* Ti2TaZn6(10-10) surface in P6/mmm, No. 191, 12.6 Å film: DFT-HSE06 calculated energy gap 0.0 eV
* MnFe4Pt4Ni in P4mm, No. 99, gold on the platinum site (Au_{Pt}) (site 3 of 4), 25% Au: r2SCAN+SOC (remark: not the ground state) electronic DOS in a window of about ±0.4 eV centered on the Fermi energy 0.646 states/eV per atom, cell spin magnetic moment 18.34 μ_B, highest spin moment of any atom 3.865 μ_B, maximum magnitude of the site-projected orbital moment 0.060 μ_B
* NaTi15Al8N8 in P3m1: HISS electronic DOS in a window of about ±0.4 eV centered on the Fermi energy 0.291 states/eV per atom
* B4AlSb2PAs2 in Imm2, No. 44: DFT-r2SCAN directionally averaged hole effective mass (harmonic mean) 0.223 m₀, B4AlP3As2–B4AlSb3As2 mixing energy (Imm2 endmembers as reference) 2.153 meV per atom
* Pd6AuCu2Sn3 in Pmmm, No. 47, neutral copper on the tin site (Cu_{Sn}) (next to 2 Au, 2 Cu and 8 Pd), 24-atom cell: DFT-r2SCAN mean radial shift ⟨Δr⟩ of the defect's first neighbours (negative if inward) -0.047 Å, displacement d_max of the most displaced host atom 0.202 Å
* lithium cobalt phosphate in C2/c, No. 15, neutral phosphorus on the cobalt site (P_{Co}), 42-atom cell: DFT-r2SCAN mean radial shift ⟨Δr⟩ of the defect's first neighbours (negative if inward) 0.022 Å, displacement d_max of the most displaced host atom 0.459 Å
* Co3TeO6 in R3, Sr substituting for Co (site 3 of 3), 1 in 12: DFT-r2SCAN (remark: not the ground state) electronic DOS in a window of about ±0.4 eV centered on the Fermi energy 0.294 states/eV per atom, spin polarization P close to the Fermi level -90.69 %, cell spin magnetic moment 33 μ_B, highest spin moment of any atom 2.697 μ_B
* CsSnBiI6 in P-31c, No. 163: DFT-PBEsol directionally averaged hole effective mass (harmonic mean) 6.183 m₀